Calculated properties

[DFT-LDA] PbCdSnTe3 in P3m1 (remark: doubtful: it includes the strain energy of another functional's geometry): formation energy per atom = -0.28 eV atom⁻¹